{"compound": "orthorhombic AlAs₃Sr₃", "space_group": "No. 64", "system": "conduction electrons", "method": "HSE06 with spin–orbit coupling", "thermoelectric power (TEP) at 600 K with doping of 1e+18 per cubic centimetre [μV K⁻¹]": -513, "thermoelectric power (TEP) at 600 K with doping of 1e+19 per cubic centimetre [μV K⁻¹]": -318, "thermoelectric power (TEP) at 600 K with doping of 1e+20 per cubic centimetre [μV K⁻¹]": -149, "thermoelectric power (TEP) at 600 K with doping of 1e+21 per cubic centimetre [μV K⁻¹]": -61}
{"compound": "Sr2Ca2BiSbO", "space_group": "I4mm", "system": "holes", "method": "r2SCAN with spin–orbit coupling", "remark": "The undoped crystal's own electrons and holes change the coefficient by 10 μV/K or more up to 10¹⁸ per cm³ at 900 K, and the second set's often at heavier doping and lower temperature too. Those values hang on the gap, and on giving electrons and holes the same relaxation time. r2SCAN usually makes a gap too narrow. HSE06 gives these bands a gap of 0.90 eV", "thermoelectric power (TEP) at 600 K with doping of 1e+18 per cubic centimetre [μV K⁻¹]": 496, "thermoelectric power (TEP) at 600 K with doping of 1e+19 per cubic centimetre [μV K⁻¹]": 302, "thermoelectric power (TEP) at 600 K with doping of 1e+20 per cubic centimetre [μV K⁻¹]": 130, "thermoelectric power (TEP) at 600 K with doping of 1e+21 per cubic centimetre [μV K⁻¹]": 34}
{"compound": "orthorhombic B₅CaF₃O₇", "space_group": "No. 36", "system": "conduction electrons", "method": "r2SCAN with spin–orbit coupling", "thermoelectric power (TEP) at 600 K with doping of 1e+18 per cubic centimetre [μV K⁻¹]": -524, "thermoelectric power (TEP) at 600 K with doping of 1e+19 per cubic centimetre [μV K⁻¹]": -327, "thermoelectric power (TEP) at 600 K with doping of 1e+20 per cubic centimetre [μV K⁻¹]": -147, "thermoelectric power (TEP) at 600 K with doping of 1e+21 per cubic centimetre [μV K⁻¹]": -17}
{"compound": "Ba3Sb2P", "space_group": "P-62m", "system": "holes", "method": "HSE06 with spin–orbit coupling", "thermoelectric power (TEP) at 600 K with doping of 1e+18 per cubic centimetre [μV K⁻¹]": 482, "thermoelectric power (TEP) at 600 K with doping of 1e+19 per cubic centimetre [μV K⁻¹]": 333, "thermoelectric power (TEP) at 600 K with doping of 1e+20 per cubic centimetre [μV K⁻¹]": 155, "thermoelectric power (TEP) at 600 K with doping of 1e+21 per cubic centimetre [μV K⁻¹]": 40}
{"compound": "triclinic Ca₅Ge₃O₁₁", "space_group": "No. 2", "system": "mobile holes (h⁺)", "method": "r2SCAN with spin–orbit coupling", "remark": "The holes are so heavy that they may hop rather than move in bands, which the calculation assumes", "thermoelectric power (TEP) at 600 K with doping of 1e+18 per cubic centimetre [μV K⁻¹]": 758, "thermoelectric power (TEP) at 600 K with doping of 1e+19 per cubic centimetre [μV K⁻¹]": 559, "thermoelectric power (TEP) at 600 K with doping of 1e+20 per cubic centimetre [μV K⁻¹]": 361, "thermoelectric power (TEP) at 600 K with doping of 1e+21 per cubic centimetre [μV K⁻¹]": 168}
{"compound": "orthorhombic Ba(ClO₄)₂ (barium perchlorate)", "space_group": "No. 70", "system": "conduction electrons", "method": "HSE06 with spin–orbit coupling", "thermoelectric power (TEP) at 600 K with doping of 1e+18 per cubic centimetre [μV K⁻¹]": -648, "thermoelectric power (TEP) at 600 K with doping of 1e+19 per cubic centimetre [μV K⁻¹]": -453, "thermoelectric power (TEP) at 600 K with doping of 1e+20 per cubic centimetre [μV K⁻¹]": -281, "thermoelectric power (TEP) at 600 K with doping of 1e+21 per cubic centimetre [μV K⁻¹]": -158}
{"compound": "orthorhombic AlPS₄ (aluminium thiophosphate)", "space_group": "No. 23", "system": "conduction electrons", "method": "r2SCAN with spin–orbit coupling", "thermoelectric power (TEP) at 600 K with doping of 1e+18 per cubic centimetre [μV K⁻¹]": -606, "thermoelectric power (TEP) at 600 K with doping of 1e+19 per cubic centimetre [μV K⁻¹]": -408, "thermoelectric power (TEP) at 600 K with doping of 1e+20 per cubic centimetre [μV K⁻¹]": -217, "thermoelectric power (TEP) at 600 K with doping of 1e+21 per cubic centimetre [μV K⁻¹]": -77}
{"compound": "cubic ordered Cd₀.₁₂₅Zn₀.₈₇₅Se", "space_group": "No. 216", "system": "conduction electrons", "method": "HSE06 with spin–orbit coupling", "thermoelectric power (TEP) at 600 K with doping of 1e+18 per cubic centimetre [μV K⁻¹]": -328, "thermoelectric power (TEP) at 600 K with doping of 1e+19 per cubic centimetre [μV K⁻¹]": -149, "thermoelectric power (TEP) at 600 K with doping of 1e+20 per cubic centimetre [μV K⁻¹]": -44}